Computed values

Formula; Space group; Case; Functional; Remark; Result
ferroelectric orthorhombic hafnium oxide; -; Ta on the Hf site (TaHf), most stable geometry for each charge state; DD-r²SCAN; not checked against measurements; "lowest of the three principal elastic dipole components, charge +1, Fermi level pinned to the VBM (positive = lattice dilation) -7.9 eV; middle principal elastic dipole moment at charge +1, Fermi level at VBM (sign convention: positive expands the crystal) -5.8 eV; largest principal value of the elastic dipole tensor in charge state +1 with the Fermi level at the VBM (positive for lattice expansion) -2.4 eV"
4H-SiC; P63mc; interstitial F next to interstitial F, in its lowest form at each charge; DFT-r2SCAN; not checked against measurements; "lowest principal elastic dipole moment at charge 0 (positive sign: defect expands the lattice) 13.7 eV; intermediate eigenvalue of the elastic dipole tensor in charge state 0 (positive for lattice expansion) 18.0 eV; P_1 in the 0 charge state (elastic dipole principal values ordered P_1 ≥ P_2 ≥ P_3, positive for dilatation of the crystal) 41.9 eV"